{"formula": "Zn2Mg2CdTe5", "sg": "Pm, monoclinic", "xc": "HSE", "remark": "doubtful: it includes the strain energy of another functional's geometry", "formation energy referenced to the Cm phases of CdZn4Te5 and CdMg4Te5 [meV/atom]": 9.356}